wurtzite AlN (P63mc), Si on Al's site next to Ti on Al's site, charge +1, spin 1/2, about C1 symmetry, nucleus: N with 3 Al at 1.87 to 1.88 Å and 1 Ti at 2.06 Å, 2.06 Å from the atom with the most spin by DD-PBE0 on HSE06 geometries -> isotropic ¹⁴N hyperfine coupling a -2.94 MHz, axial ¹⁴N hyperfine coupling b (A∥ = a + 2b) 1.26 MHz, quadrupole coupling eQVzz/h of ¹⁴N 0.42 MHz, net spin on the atom (in its Voronoi cell) 0.027 electrons